Computed values

When the Ru + Te system (two neutral atoms in free space) (lowest electronic state found, unrestricted calculation) is calculated with scalar-relativistic MP2 (remark: unlike r2SCAN's), the 2M_S at R = 1.8 Å is 0.00.

When an iridium adatom on rhodium (100) is calculated with RPBE (remark: the same calculation in r2SCAN+rVV10 missed its lab check on barriers; functionals disagree on its spin), the activation energy for adatom hopping along the easiest direction is 1.076 eV and the activation energy for adatom exchange with a surface atom is 0.817 eV.

We ran HSE06 on a P–vacancy defect pair ($\mathrm{P_{Si}}$–$\mathrm{V_{Si}}$) in zinc-blende SiGe (No. 216) (an ordered alloy, charge 0, spin 1/2, about C1 symmetry, nucleus: P with 4 Ge at 2.38 to 2.44 Å, part of the defect, 4.58 Å from the atom with the most spin) (remark: the ground state is unsure; the isotropic part lacks core polarization) and found that its isotropic hfcc a(³¹P) is 4.97 MHz and its anisotropic part of the ³¹P hyperfine tensor, (A∥ − a$_{iso}$)/2 is 0.88 MHz.

We ran r²SCAN on t-ZrO$_2$:Sb (P42/nmc) with 18.8% Sb on the cation sublattice and 4.69% charge-compensating V_O on the O sublattice (no applied stress, one SQS realization with cell contents Zr$_{26}$Sb$_6$O$_{61}$) (remark: the same calculation in r2SCAN+rVV10 missed its lab check; the tetragonal cell is distorted, and is tetragonal only on average) and found that its E − E_Pca2_1 is -27.4 meV per formula unit.

We ran r2SCAN+rVV10 on rev-vdW-DF2 geometries on an ordered monolayer of the silanetriol C4H12O3Si (O-H* + R-Si(OH)3 → O-Si(OH)2R* + H2O, R = butyl) on α-quartz SiO$_2$(0001) surface with a geminal silanol density of 9.7 nm⁻² (packing density 3.25 molecules/nm², 2 per supercell) (remark: not checked against measurements; the silanes aren't cross-linked; includes a rearrangement of the surface) and found that its reaction energy per molecule relative to the uncoated surface and gas-phase molecules (negative = favorable) is -0.73 eV.

We ran transition-state theory on optB88-vdW//r2SCAN+rVV10 on the reaction Ru(EtCp)2 → C14H17Ru* + H* (by C-H scission; Ru(EtCp)2 = bis(ethylcyclopentadienyl)ruthenium) at a full inhibitor layer of butanethiol (bound by BuSH + OH* → C4H9S* + H2O; 5.7 per nm²), less one molecule per cell, on wz-CoO(0001) with 5.7 bridging OH nm⁻², as a model of the native oxide on cobalt (1.40 nm² surface unit cell, gas-phase pressure of 10 Pa) (remark: not checked against measurements; from a constrained structure, not a true saddle; this method nearly closes the oxide's gap; with estimated vibrations) and found that its Arrhenius parameter E$_a$ for the rate constant from the adsorbed state at 250 °C is 3.18 eV, its log10 of the surface reaction rate constant relative to the adsorbed state, k in s⁻¹, T = 250 °C is -17.5 and its log10 of the probability of reaction per gas-surface collision at 250 °C is -29.0.

We ran ωB97M(2)//PBE0-D3(BJ) on the gas-phase reaction Mo(NEt2)5 → Mo(NHEt)(NEt2)4 + C2H4 (remark: not checked against measurements) and found that its ΔH‡ (298 K), one step is 272.7 kJ/mol.

When a substitutional Ni impurity in Ge (net magnetization 1 μB (q = -1), 2 μB (q = -2)) is calculated with HSE06 (remark: the spin is unsure; such values missed their lab check), the luminescence band width at 0 K for capture of an electron by the defect with charge -1 is 0.07 eV and the spectral width of the emission at T = 0 K (h⁺ capture, initial q = -2) is 0.05 eV.

We ran RPBE//rev-vdW-DF2 on the elementary step CH$_2$N* → CH$_2$* + N* on the Al-terminated (110) surface of γ-TiAl (remark: not checked against measurements) and found that its ΔE$_r$ (each adsorbed species calculated separately) is -0.85 eV.

When a Ga atom (bonded to 5 O at 1.92 to 2.06 Å) in amorphous Ga2O3 (defect-free, quenched sample 2) is calculated with r²SCAN (remark: such values missed their lab check; a learned potential made the glass; the sign means little, as η is near 1), the ⁷¹Ga quadrupole coupling C_Q (eQV_zz/h) is 11.9 MHz and the electric field gradient asymmetry parameter is 0.90.

When the reaction GeH2(g) + Cl* → GeH2Cl* (insertion in a surface bond) at a surface Si atom on chlorine-passivated silicon (001) surface with 2×1 periodicity (2.36 nm² slab cell) is calculated with HSE06-D3(BJ)//r2SCAN+rVV10 (remark: not checked against measurements), the activation energy from the adsorbed state is 0.09 eV, the transition-state energy relative to the separated reactants is -0.46 eV, the barrier for the reverse reaction is 1.46 eV and the overall energy barrier (largest rise from any state to a later one) is 0.09 eV.

When a single W adatom on W(110) at +3% biaxial strain is calculated with RPBE (remark: not checked against measurements), the activation energy for adatom hopping along the easiest direction is 0.964 eV.

When aqueous-phase acidic hydrolysis of the silicon–nitrogen bond by H$_3$O⁺ in silicon nitride modeled as the Si(OH)$_3$-NH$_2$ cluster (plus 3 explicit H2O, etchant conc. 1 M, proceeding associatively on a path other than the lowest found) is calculated with LC-ωPBE-D3(BJ)/SMD//B3LYP-D4 (remark: this method missed its lab check; ωB97M-V's Si-N barriers are far below those from measured etch rates), the Gibbs free energy barrier at 25 °C (largest rise from the reactants or any preceding minimum) is 29.4 kJ/mol.

We ran one-shot HSE06 on r2SCAN+rVV10 orbitals and geometries on an unsupported 8-cation-layer HfO$_2$ (011) slab cleaved from the antipolar Pbca phase (10.0 x 5.2 x 5.0 Å reference cell for hkl, uncovered surfaces) (remark: not checked against measurements) and found that its surface energy σ (mean of both faces) is 1.8 J/m^2, its energy with respect to the bulk monoclinic (P21/c) phase is 556.2 meV per cation and its ΔE$_{bulk}$ of the parent phase relative to the m-phase (P21/c) is 56.9 meV per cation.

When the reactant complex of the gas-phase reaction Hf(CH3O)(MeCp)2(CH3) + SiH3NHSiH3 → Hf(N(SiH3)2)(MeCp)2(CH3) + CH3OH (singlet; second reactant: a molecular model of an imide bridge; surface modeled: silicon nitride) is calculated with ωB97X-D3(BJ), the entropy with respect to the infinitely separated reactants (298 K, 1 bar) is -175.1 J/(mol K) and the net charge of the first reactant fragment from Hirshfeld population analysis is 0.09 e.

When Nb$_2$N (No. 162) is calculated with r²SCAN, the mean net atomic charge of Nb from Bader (QTAIM) analysis is 0.87 e and the mean net atomic charge of N from Bader (QTAIM) analysis is -1.75 e.

When In-Sb bond breaking by H$_3$PO$_4$(aq) in InSb modeled as an InCl$_2$(H$_2$O)-SbH$_2$ cluster (explicit solvation by 3 further H2O, 1 mol dm⁻³ etchant, mechanism in which the metal first coordinates the new ligand) is calculated with ωB97M-V/SMD//B3LYP-D4 (remark: this method missed its lab check; includes the metal's uptake of water; the metal may hold too few waters), the electronic energy change on forming the reactant complex from the isolated reactants is -50.9 kJ/mol, the electronic energy of TS1 (In–O bond formation) relative to the isolated reactants is -42.5 kJ/mol, the electronic energy ΔE of intermediate 1 (bond unbroken, new ligand other than H₂O on the metal centre) with respect to the free reactants is -71.0 kJ/mol, the TS2 electronic energy (2 × H transfer, vs. free reactants) is 30.8 kJ/mol, the electronic energy of the second intermediate (bond intact, new non-water ligand on the metal) relative to separated reactants is -36.0 kJ/mol and the electronic energy of TS3 (In-Sb bond cleavage) relative to the separated reactants is -19.6 kJ/mol.

When O-site C in ZnO (charge 0, spin 1, about C1 symmetry, nucleus: Zn with 3 O at 1.96 to 1.98 Å and 1 C at 2.05 Å, 2.05 Å from the atom with the most spin) is calculated with HSE06 (remark: the isotropic part lacks core polarization), the smallest-magnitude principal value of the ⁶⁷Zn hyperfine tensor is 18.3 MHz, the intermediate-magnitude principal value of the ⁶⁷Zn hyperfine tensor is 20.1 MHz and the ⁶⁷Zn A-tensor principal value (largest by magnitude) is 34.9 MHz.

When the aqueous cleavage of the Si-Si bond of Si(OH)-Si at a corner of a ten-atom cage cut from silicon and capped with H, as on a (111) face (a cluster model of silicon) by F⁻ (3 additional explicit water molecules, 1 M etchant, associative mechanism) is calculated with LC-ωPBE-D3(BJ)/SMD//B3LYP-D4 (remark: this method missed its lab check), the complexation free energy at 25 °C (reactant complex minus separated reactants) is 21.2 kJ/mol, the Gibbs energy of activation Δ‡G for TS1 measured from the isolated reactants (formation of the Si-F bond, 25 °C) is 54.2 kJ/mol, the relative Gibbs energy of intermediate 1 (adduct, 25 °C, separated reactants = 0) is 48.5 kJ/mol, the second-intermediate free energy referenced to the free reactants (bond broken, entering group bonded to the centre, 25 °C) is 75.8 kJ/mol, the G$_{rel}$ of the 3rd TS (H transfer, T = 25 °C, zero at separated reactants) is 90.7 kJ/mol and the ΔG$_{PC}$ relative to isolated reactants (T = 25 °C) is -27.0 kJ/mol.

When interstitial H in amorphous In-Ga-Sn-Zn oxide (In:Ga:Sn:Zn = 2:1:1:2) (q = +1, O–H group with O–Zn = 1.91 Å, O–In = 2.29, 2.36 Å, H···O = 1.82 Å to the next O) is calculated with r²SCAN (remark: a learned potential made the glass; this method's wavenumbers just missed their lab check), the ν_O-H (harmonic) is 3285 1/cm, the O-H bond length is 0.986 Å and the net charge on H by Bader partitioning is 0.61 e.

We ran HISS on a stack of SiO2 on Si(001) (model 4) (the stack's interface 1) (remark: one small model of the interface; the same calculation in HSE06 missed its lab check) and found that its ΔE$_V$ = E$_V$(Si) − E$_V$(a-SiO$_2$) is 3.86 eV and its ΔE$_C$ = E$_C$(a-SiO$_2$) − E$_C$(Si) is 3.27 eV.

When Ti-site-substituted SrTiO$_3$ in the perovskite structure (1 Hf per 4 f.u.) ((001)-oriented film under -1% biaxial strain, space group P4, pseudocubic setting with a ≤ b) is calculated with r2SCAN+rVV10 (remark: this method missed its lab check; functionals give different space groups; for one orientation of the dopants; the cell is polar, so this may be a frozen ferroelectric's response; r2SCAN+rVV10 missed a lab check of how strain shifts anatase's soft mode; omits the quantum motion that keeps real SrTiO3 non-polar), the soft-mode frequency along the a axis is 43 1/cm, the soft-mode frequency along the b axis is 43 1/cm, the c-axis soft-mode frequency is 169 1/cm, the proportion of the ionic dielectric response along a arising from the soft phonon is 0.27, the soft-mode fraction of the ionic dielectric tensor component ε$_{ion}$,bb is 0.27 and the relative contribution of the soft mode to the lattice dielectric constant along c is 0.29.

When an In atom (bonded to 6 O; 2.80 Å from the defect) at interstitial H (charge -1; as H on metal; nearest metals In at 1.8 Å, Zn at 1.9 Å, In at 2.5 Å, In at 2.8 Å and Zn at 2.8 Å) in In-Zn-O in the amorphous phase (In:Zn at. ratio 1:1) is calculated with r²SCAN (remark: not checked against measurements; a learned potential made the glass; usually not the lowest form at this charge; without the cell's charged background, about 0.2 eV higher per unit of positive charge; with the core hole its sign may differ), the initial-state In 1s binding energy relative to the average for indium in the defect-free film is -0.05 eV and the initial-state In 1s core-level binding energy shift relative to the same atom in the defect-free structure is -0.09 eV.

When a vacancy of O in Si2N2O (Cmc21) (charge +1, spin 1/2, about Cs symmetry, nucleus: Si with 3 N at 1.69 to 1.70 Å, with the most spin, mean of 2 alike) is calculated with HSE06 (remark: this charge is never the stable one), the Voronoi spin population of the atom is 0.308 electrons, the atomic s spin population ρ$_s$ (PAW sphere) is 0.019 electrons, the PAW-sphere p spin population of the atom is 0.057 electrons and the d-projected spin magnetization within the atom's PAW sphere is 0.017 electrons.